Computed values

## MgZn2S2Se in Cm, chlorine on the sulfur site (ClS) (next to 1 Mg and 3 Zn), 1 of 12 replaced
DFT (r2SCAN) results
unit cell dimension a: 13.10 Å
lattice parameter b: 3.995 Å
c-axis length: 5.592 Å
average distance from the dopant site to its 4 nearest neighbors: 2.584 Å
change in cell volume per atom: 1.923 %

## Fe5Co in P-3m1, (11-20) surface plane, thickness t = 7.9 Å
DFT (r2SCAN) results
electronic density of states near the Fermi level (within about 0.2 eV): 0.750 states/eV per atom
degree of spin polarisation around EF: -60.69 %
maximum local spin moment: 2.988 Bohr magnetons

## HfZr2TiN4 in P3m1, (11-20) surface plane, thickness t = 4.6 Å
r2SCAN+SOC results
work function φ: 3.71 eV

## SrAu2SnSe4 in I222, (010) surface plane, thickness t = 15.8 Å
DFT (r2SCAN) results
surface energy per unit area: 0.34 J/m2

## YSc3In4N8 in R3m
DFT (r2SCAN) results
unit cell dimension a: 3.280 Å
c-axis length: 63.88 Å

## MgZr3Ti2 in P4/mmm
HISS results
electronic density of states near the Fermi level (within about 0.4 eV): 0.716 states/eV per atom

## Ge3SSeTe in Cm, neutral sulfur-on-selenium antisite (SSe), 24-atom supercell, referenced to the pure elements
DFT (r2SCAN) results
remark: doubtful: it includes the strain energy of another functional's geometry
formation energy E_f: -0.05 eV

## CsLiTlBi in R3m, antimony on the bismuth site (SbBi), 1 of 8 replaced
MACE-MPA-0 (machine-learned potential) results
substitution energy: -0.16 eV

## NiBi2 in Pa-3, (110) surface, 9.2 Å film
MACE-MPA-0 (machine-learned potential) results
surface energy per unit area: 0.36 J/m2

## Zr2Ta2WC5 in C2/m
r2SCAN+D3(BJ) results
electronic density of states near the Fermi level (within about 0.4 eV): 0.262 states/eV per atom

## Pu2RuOsB8 in Amm2
DFT-LDA results
remark: not the ground state
electronic density of states near the Fermi level (within about 0.4 eV): 0.913 states/eV per atom
degree of spin polarisation around EF: 69.46 %
maximum local spin moment: 4.180 Bohr magnetons

## distorted 1T-niobium ditelluride, magnesium on the niobium site (MgNb) (site 2 of 2), 1 of 9 replaced
r2SCAN+D3(BJ)-ATM results
remark: doubtful: it includes the strain energy of another functional's geometry
substitution energy: 0.97 eV

## RbK2OsO4 in I-4m2, (100) surface plane, thickness t = 9.5 Å
DFT (PBEsol) results
maximum local spin moment: 0.620 Bohr magnetons

## TaCoNiSi3 in R3m
DFT (PBEsol) results
remark: doubtful: the average over energy may be far from the value at the Fermi level itself, and can even change the other way
electronic density of states near the Fermi level (within about 0.4 eV): 0.261 states/eV per atom

## Hf2Ni4ZnAl in P-3m1, (10-10) surface plane, thickness t = 10.5 Å
hybrid DFT (HSE06) results
work function φ: 3.74 eV

## CaAu3Sn3 in P21/m
PET-MAD-S 1.6 (machine-learned potential) results
formation energy per atom: -0.34 eV atom⁻¹

## Mg3Zn5S8 in P3m1, arsenic on the sulfur site (AsS) (site 5 of 8), 1 of 24 replaced
r2SCAN+D3(BJ) results
cell spin magnetic moment: 1 Bohr magnetons
maximum local spin moment: 0.424 Bohr magnetons

## GdCu2O4 in I41/a, neutral gadolinium-on-copper antisite (GdCu), 28-atom supercell, referenced to the pure elements
DFT (PBEsol) results
formation energy E_f: -5.02 eV

## TaGa2Al, thin (100)-oriented layer, t_film ≈ 11 Å, surface ∥ parent {110}_tet
DFT (PBEsol) results
unit cell dimension a: 3.800 Å
lattice parameter b: 8.499 Å
average distance from each atom to its closest neighbor: 2.680 Å
out-of-plane distance between the outermost atoms: 9.723 Å

## TiGa2 in I41/amd, (001) surface plane, thickness t = 18.1 Å
vdW-DF-cx results
work function φ: 3.88 eV

## Sc4TiAs5 in I4/m, (110) surface plane, thickness t = 11.9 Å
hybrid DFT (HSE06) results
electronic density of states near the Fermi level (within about 0.2 eV): 0.223 states/eV per atom

## Zr4Ru in I4/m
DFT (r2SCAN) results
unit cell dimension a: 7.910 Å
c-axis length: 3.312 Å
ρ: 7.469 g/cm^3
average distance from each atom to its closest neighbor: 2.823 Å
shortest interatomic distance: 2.823 Å

## zinc-blende cadmium selenide in F-43m
DFT-LDA results
direction-averaged hole mass mh (harmonic mean): 0.114 m₀
experiment: CdSe (P63mc): hole mass 0.6 m_e

## CoPtNi6 in P-6m2, neutral platinum-on-nickel antisite (PtNi) (site 1 of 2), 24-atom supercell, referenced to the pure elements
BEEF-vdW results
remark: doubtful: it includes the strain energy of another functional's geometry
formation energy E_f: 0.51 eV